Calculated properties

ruthenium monosilicide (#221), solute Y atoms, chemical-potential range limited by precipitation of the pure elements or by vacancies forming spontaneously, without other compounds as competing phases by optB86b-vdW on r2SCAN geometries (remark: the same calculation in r2SCAN missed its lab check) -> Q (V_Si mechanism, equilibrium, Ru-rich, from the most stable site) 2.39 eV, Q (V_Si mechanism, equilibrium, Si-rich, from the most stable site) 2.99 eV
tungsten disilicide (#139), solute Ca atoms, chemical-potential range limited by precipitation of the pure elements or by vacancies forming spontaneously, without other compounds as competing phases by RPBE on r2SCAN geometries (remark: the same calculation in r2SCAN missed its lab check; may not be converged with the cell's size; this route is in doubt) -> Q (V_Si mechanism, equilibrium, W-rich, from the most stable site) 1.87 eV, Q (V_Si mechanism, equilibrium, Si-rich, from the most stable site) 3.28 eV